Computed values

Calculations on a defect pair of tungsten substituting for hafnium and an oxygen self-interstitial in ordered Hf0.5Zr0.5O2 (Pc, no. 7) (polar orthorhombic phase, Hf and Zr in alternate (001) planes, charge -2, spin 1, about C1 symmetry, nucleus: W with 7 O at 1.98 to 2.28 Å, part of the defect and with the most spin) with r2SCAN on HSE06 geometries (remark: transition-metal guests' couplings missed their lab check; the orbital term is left out, and may be large; the isotropic part lacks core polarization; in a test radical the isotropic part was over 25% off the all-electron value) yield a dipolar hyperfine constant T(¹⁸³W) (A∥ = A_iso + 2T) of 8.14 MHz.
Calculations on a defect pair of scandium substituting for hafnium and tungsten substituting for hafnium in monoclinic HfO2 (charge +2, spin 1/2, about C1 symmetry, nucleus: W with 7 O at 1.85 to 2.25 Å, part of the defect, 3.66 Å from the atom with the most spin) with HSE06 hybrid DFT (remark: transition-metal guests' couplings missed their lab check; the isotropic part lacks core polarization; in a test radical the isotropic part was over 25% off the all-electron value) yield a dipolar hyperfine constant T(¹⁸³W) (A∥ = A_iso + 2T) of 0.12 MHz.